Calculated properties

AlNaP2S6 [#43], neutral S-site vacancy (V_S) (site 2 of 3), 40-atom cell / HSE06 / theoretical widest band gap in the vicinity of the Fermi level 3.167 eV / theoretical HOMO-LUMO energy gap ΔE_HL 3.167 eV
Co3NiCu2 [P-6m2] / PBEsol / polycrystalline transverse sound velocity 2.906 km/s / Θ_D (elastic) 441.0 K
Cu3Ag, thin (110)-oriented layer, about 8 Å thick ({100} on the underlying cubic axes), with Pt for the outermost Ag / HSE03 (remark: doubtful) / density of states within about 0.2 eV of the Fermi energy 0.211 states/eV per atom
InPd2La3Mg3(10-10) [#189], 6.5 Å film / HSE06 / density of states within about 0.2 eV of the Fermi energy 0.548 states/eV per atom
PtMn3S8 [#166] / rVV10 / stiffness matrix element C44 5.81 GPa / maximum local spin moment 2.875 μ_B / VRH Poisson's ratio 0.294
AgLaSrSeTe2 [#63], neutral antisite Se on the Te sublattice (Se_Te), 36-atom cell / HSE06 (remark: doubtful: the result may have an error that comes from the set-up or the analysis) / mean outward relaxation of the nearest neighbours around the defect 0.017 Å
NbCrCa2O6(010) [#14], 11.0 Å film / HSE06 (remark: not the ground state) / net magnetic moment μ 0.3 μB/atom
rock-salt HfC [#225] / HSE06 / density of states within about 0.4 eV of the Fermi energy 0.098 states/eV per atom
tetragonal GeS2 [#122], neutral interstitial Xe atom (Xe_i), 30-atom cell / GW (G₀W₀@r²SCAN) / theoretical widest band gap in the vicinity of the Fermi level 3.367 eV / theoretical HOMO-LUMO energy gap ΔE_HL 3.367 eV [lab value: undoped GeS2 (phase not stated): band gap 3.4 eV]
Ag2HgSe2 [C2/m], neutral F interstitial, 35-atom cell, from the pure elements / HSE06 (remark: doubtful: it includes the strain energy of another functional's geometry) / formation energy E_f -1.0 eV
Pd4Te [#43] / PET-OMat-S (machine-learned potential) / volume 17 Å3/atom
Ta4InC2P [P-6m2], Nb substituting for Ta (site 1 of 2), 1 in 16 / LDA / density of states within about 0.4 eV of the Fermi energy 0.374 states/eV per atom